trigonal Hf2CN4 (P-3m1) / PET-OMat-S (machine-learned potential) / Hill-averaged shear modulus G_H 35.38 GPa / Hill-averaged Young's modulus 99.18 GPa / C11 223.5 GPa / C12 172.8 GPa / C13 99.53 GPa / C33 325.5 GPa
orthorhombic IrFe5 (Cmmm) / PET-OMat-S (machine-learned potential) / Hill-averaged shear modulus G_H 86.07 GPa / Hill-averaged Young's modulus 217.9 GPa / Poisson's ratio (Voigt–Reuss–Hill average) 0.266 / polycrystalline longitudinal sound velocity 5.057 km/s / v_t (polycrystal) 2.856 km/s / Debye temperature from elastic constants 409.0 K
tetragonal PtPd2Ta (P4/mmm) / MACE-MPA-0 (machine-learned potential) / Hill-averaged shear modulus G_H 76.20 GPa / Hill-averaged Young's modulus 203.6 GPa / C11 325.4 GPa / C12 181.7 GPa / C13 154.2 GPa / C33 254.0 GPa
tetragonal ScGaLi2O4 (I-4) / DFT (PBEsol) / Hill-averaged shear modulus G_H 32.80 GPa / Hill-averaged Young's modulus 86.83 GPa / C11 94.39 GPa / C12 67.89 GPa / C13 74.77 GPa
tetragonal AgCu8 (I4/mmm) / GFN1-xTB (tight binding) / Hill-averaged shear modulus G_H 20.71 GPa / Hill-averaged Young's modulus 57.20 GPa / C11 114.9 GPa / C12 56.79 GPa / C13 69.36 GPa / C33 98.42 GPa
rhombohedral ScNa2CsCl6 (R3) / DFT (PBEsol) / Hill-averaged shear modulus G_H 6.39 GPa / Hill-averaged Young's modulus 16.93 GPa / C11 24.99 GPa / C12 12.01 GPa / C13 10.41 GPa
tetragonal Cu2MgGeTe4 (I-42m) / DFT (PBEsol) / Hill-averaged shear modulus G_H 19.51 GPa / Hill-averaged Young's modulus 51.98 GPa / C11 68.73 GPa / C12 44.82 GPa / C13 42.80 GPa / C33 66.06 GPa
Ba4Hf3SnO12 (P4/mmm) / MACE-MPA-0 (machine-learned potential) / Hill-averaged shear modulus G_H 92.90 GPa / Hill-averaged Young's modulus 231.4 GPa / Poisson's ratio (Voigt–Reuss–Hill average) 0.246 / polycrystalline longitudinal sound velocity 5.936 km/s / v_t (polycrystal) 3.447 km/s / Debye temperature from elastic constants 463.6 K
Y6Cr2InN3 (C2/m) / MACE-MPA-0 (machine-learned potential) (remark: not the ground state) / Hill-averaged shear modulus G_H 31.05 GPa / Hill-averaged Young's modulus 80.45 GPa / highest zone-center phonon frequency of the computed cell 401.1 cm⁻¹ / Y2InN–Y2CrN mixing energy (R-3m endmembers as reference) -40.72 meV atom⁻¹ / Poisson's ratio (Voigt–Reuss–Hill average) 0.295 / polycrystalline longitudinal sound velocity 4.449 km/s
hexagonal CuMgP (P6_3mc) / SevenNet-l3i5 (machine-learned potential) / Hill-averaged shear modulus G_H 31.37 GPa / Hill-averaged Young's modulus 84.27 GPa / C11 167.6 GPa / C12 106.3 GPa / C13 64.50 GPa / C33 84.34 GPa
triclinic CrCaBr5Cl (P1) / rVV10 / Hill-averaged shear modulus G_H 6.72 GPa / Hill-averaged Young's modulus 17.89 GPa / largest local spin magnetic moment μ_spin 2.442 μB / Poisson's ratio (Voigt–Reuss–Hill average) 0.332
orthorhombic Mn2LaGe2N (Cmmm) / PET-OMat-S (machine-learned potential) / Hill-averaged shear modulus G_H 52.43 GPa / Hill-averaged Young's modulus 132.4 GPa / Poisson's ratio (Voigt–Reuss–Hill average) 0.263 / polycrystalline longitudinal sound velocity 4.785 km/s / v_t (polycrystal) 2.713 km/s / Debye temperature from elastic constants 357.5 K